First-principles data

r2SCAN predicts that MgCoRuSn (F-43m) has a net magnetic moment μ of 0.00 μ_B/atom. r2SCAN gives Pd3Pt2Sb2 (Ibam) a net magnetic moment μ of 0.00 μ_B/atom. r2SCAN predicts that trigonal Ba2Ga3H3Si (P3m1, No. 156) has a net magnetic moment μ of 0.00 μ_B/atom. r2SCAN+rVV10 predicts that hexagonal Br3La (P63/m, No. 176) has a net magnetic moment μ of 0.00 μ_B/atom. r2SCAN+U gives trigonal AgCrKO4 (P-3m1, No. 164) a net magnetic moment μ of 0.00 μ_B/atom. r2SCAN predicts that orthorhombic Al2Be3Ni (Cmcm, No. 63) has a net magnetic moment μ of 0.00 μ_B/atom. r2SCAN gives Heusler Ag2InLi a net magnetic moment μ of 0.00 μ_B/atom. r2SCAN gives Cs2NaTlF6 (Fm-3m) a net magnetic moment μ of 0.00 μ_B/atom. r2SCAN+U gives CsV2F6 (Imma) a net magnetic moment μ of 0.56 μ_B/atom. r2SCAN predicts that rhombohedral BrLi3S3Te (R3m, No. 160) has a net magnetic moment μ of 0.00 μ_B/atom. r2SCAN gives Ce2MnN3 (Immm) a net magnetic moment μ of 0.00 μ_B/atom. r2SCAN predicts that hexagonal LuNi3Sn2 (P-62m, No. 189) has a net magnetic moment μ of 0.00 μ_B/atom. r2SCAN predicts that tetragonal GaTaZn (P4122, No. 91) has a net magnetic moment μ of 0.00 μ_B/atom. HSE06 predicts that cubic KORb (F-43m, No. 216) has a net magnetic moment μ of 0.00 μ_B/atom. r2SCAN predicts that Gd2WO6 (Ccce) has a net magnetic moment μ of 0.00 μ_B/atom. r2SCAN predicts that tetragonal Ir8TmW (P4/m, No. 83) (remark: 4f moments left out) has a net magnetic moment μ of 0.00 μ_B/atom. r2SCANh gives orthorhombic BrMg6RbSe6 (Imm2, No. 44) a net magnetic moment μ of 0.00 μ_B/atom. HSEsol predicts that cubic MgNaP (P-43m, No. 215) has a net magnetic moment μ of 0.00 μ_B/atom. r2SCAN gives rhombohedral Mg4O5V (R-3m, No. 166) a net magnetic moment μ of 0.00 μ_B/atom. r2SCAN predicts that orthorhombic CeCo2Ni2Si (Cmmm, No. 65) has a net magnetic moment μ of 0.00 μ_B/atom. r2SCAN predicts that triclinic KMoSe2 (P-1, No. 2) has a net magnetic moment μ of 0.00 μ_B/atom. r2SCAN+U predicts that triclinic F6Na2NiRb (P-1, No. 2) (remark: the magnetic order is undecided) has a net magnetic moment μ of 0.10 μ_B/atom. PBE gives orthorhombic Si2U3 (Pbam, No. 55) a net magnetic moment μ of 0.36 μ_B/atom. PBE gives hexagonal B6V2Zr (P6/mmm, No. 191) a net magnetic moment μ of 0.00 μ_B/atom. r2SCAN+U gives Sr2MnReO6 (Fm-3m) a net magnetic moment μ of 0.40 μ_B/atom. As measured, Sr2MnReO6 (double perovskite, P21/c) has a saturation moment per atom of 0.28 μB (4.2 K, at 5 T). r2SCAN predicts that rhombohedral Na2O6RhTe (R3, No. 146) (remark: the magnetic order is undecided) has a net magnetic moment μ of 0.10 μ_B/atom. r2SCAN gives monoclinic Cr5LiS8 (C2/m, No. 12) a net magnetic moment μ of 0.00 μ_B/atom. PBE predicts that Co7Nb6 μ phase has a net magnetic moment μ of 0.00 μ_B/atom. r2SCAN+rVV10 predicts that rhombohedral CsLuS4Sn (R-3, No. 148) has a net magnetic moment μ of 0.00 μ_B/atom. r2SCAN predicts that NaYF4 (P1) has a net magnetic moment μ of 0.00 μ_B/atom. r2SCAN predicts that Y11Mg2Ni6 (Cm) has a net magnetic moment μ of 0.00 μ_B/atom. r2SCAN+U predicts that MnGeO3 (Fddd) has a net magnetic moment μ of 0.00 μ_B/atom.